Computed values

With HSE06@PBE, we obtain for ordered Na3OCl0.5I0.5 (P4/mmm) a calculated band gap of 3.47 eV.